First-principles data

Calculations on the Sr₅Al₂As₆(110) surface [Pbam] (terminated by half a layer of Sr over As, from the bulk band edges) with HSE06 yield an electron affinity of 2.02 eV.
With r2SCAN, we obtain for the β-Na₂CuP₂O₇(001) surface (terminated by half a layer of CuO₂ over O) a filled surface states above valence top of 0.30 eV, an empty surface states below conduction bottom of 0.69 eV and a tensile surface stress averaged over directions of 0.5 N/m.
Calculations on the (001) surface plane of westerveldite (FeAs) (terminated by As over Fe) with r2SCAN yield an outer atoms move out from slab middle (As) of 0.18 Å.
Calculations on the ordered Mg₀.₁₂₅Zn₀.₈₇₅O(112̄0) surface [P3m1] (terminated by MgZn₃O₄ over Zn₄O₄, from the bulk band edges) with r2SCAN yield an electron affinity of 4.37 eV.
With r2SCAN, we obtain for a randomly mixed alloy of In₀.₅Sc₁.₅Si₂O₇ [C2/m] a mixing energy of 1.6 meV/atom, an interaction parameter of 0.046 eV per shared site, a density of 3.80 g/cm³ and a volume above Vegard's law of 0.1 %.
Calculations on an Al substitutional on Si in Na₂HfSi₂O₇ [P1̄] (Wyckoff 2i, x = 0.27, y = 0.85, z = 0.85, growth conditions giving the defect its lowest formation energy) with r²SCAN with HSE06 band edges yield a formation energy with Fermi level in mid gap of 0.10 eV.
Calculations on a Ta substitutional on Hf in ordered Hf₀.₅Zr₀.₅O₂ [Pc] (compositionally ordered alloy) with HSE06 yield a transition level above valence band (+1/0) of 4.64 eV, a transition level below conduction band (+1/0) of 0.94 eV, a transition level above valence band (0/-1) of 5.07 eV and a transition level below conduction band (0/-1) of 0.51 eV.
With r²SCAN+U, we obtain for the (013) surface of MgAlCrO4 [Imma] (ending in half a plane of Cr over 2 O, from the bulk band edges) an electron affinity of 2.22 eV.
Calculations on the CaCoN(001) surface [P4₂/mmc] (terminated by half a layer of Ca over CoN) with r2SCAN (remark: The ionisation energy lies outside the usual range, so it may be wrong) yield a moment within spheres of topmost atoms (Co) of 1.46 μB.
With r2SCAN, we obtain for a neutral Sc monovacancy in CrB-type ScGa (Sc-rich chemical potentials) a formation energy of 3.29 eV.
With DD-RSH-CAM, we obtain for antisite Zn on the Se sublattice in ordered Mg₀.₂₅Zn₀.₇₅Se [I4̄2m] a transition level above valence band (+2/+1) of 2.06 eV, a transition level below conduction band (+2/+1) of 1.32 eV, a transition level above valence band (+1/0) of 2.21 eV, a transition level below conduction band (+1/0) of 1.17 eV, a transition level above valence band (0/-1) of 3.08 eV and a transition level below conduction band (0/-1) of 0.30 eV.
Calculations on the TaVO₅(011) surface [Pnma] (terminated by O over half a layer of O and V) with r2SCAN yield a theoretical gap at face of 1.71 eV.
With r2SCAN, we obtain for a neutral B monovacancy in rhombohedral MoB₂ (6c site (0, 0, 0.33), under B-rich conditions) a unrelaxed formation energy of 0.81 eV and a change of net moment of 0.0 μB.
With r²SCAN+rVV10, we obtain for the (100) surface of Cs2MgCl4 [Pnma] (ending in Cs over 2 Cl, Cl, Mg and Cs, from the bulk band edges) an electron affinity of 1.48 eV.
Calculations on the BaHfTe₃(001) surface [Pnma] (terminated by Te over Ba, from the bulk band edges) with r²SCAN+rVV10 yield an electron affinity of 4.02 eV.
With r²SCAN with HSE06 band edges, we obtain for a F substitutional on Se in Sr₂Bi₂O₂Se₃ [C2/m] (Wyckoff 4i, x = 0.37, y = 0, z = 0.29, growth conditions giving the defect its lowest formation energy) (remark: further charges may be stable) a formation energy with Fermi level in mid gap of 1.27 eV.